Zn₈S₅SeTe₂ in P3m1, neutral S on the Te site (site 1 of 2), 64-atom simulation cell; HSE; theoretical widest gap in the density of states around EF: 1.118 eV; theoretical energy separation between the highest filled and lowest empty states: 1.118 eV
AgInTiS₃, (010)-cut slab, thickness: approx. 8 Å, indexing: ordered cell, substitution: Hg for outermost In; HSE (remark: doubtful: this k-mesh is coarse for a metal); E_vac − EF: 5.07 eV
CdHg₃ZnTe₅ in Cm; ωB97X; theoretical widest gap in the density of states around EF: 4.372 eV; theoretical energy separation between the highest filled and lowest empty states: 4.372 eV
Cs₂NiPdC₄N₄Br₂ in I4/mmm; SevenNet-0 (machine-learned potential); formation energy per atom: -0.35 eV/atom